DFT results

Compound; Space group; System; Theory; Result
AgF2H; R-3m; -1% biaxial strain in the (0001) plane; HSE06; computed direct gap Eg,dir 3.510 eV
Co4N; Pm-3m; -; MACE-MPA-0 (machine-learned potential); volume 10.1 Å3/atom
Sc4BiSe3; Pmmm; -; PET-OMat-S (machine-learned potential); minimum optical phonon frequency ω_min at the Γ point (imaginary modes negative) 29.78 cm^-1
orthorhombic BaCsI3; #63; -; r2SCAN; electron effective mass 0.71 m_0